YGe₂ (Fddd) by r²SCAN -> density of states within about 0.4 eV of the Fermi energy 0.340 states/eV per atom, frequency of the highest optical mode at Γ in the computed cell 228.6 cm⁻¹
YPt₃P (P4mm), ε_biax = -1% in the (001) plane by r²SCAN -> calculated band gap 0.00 eV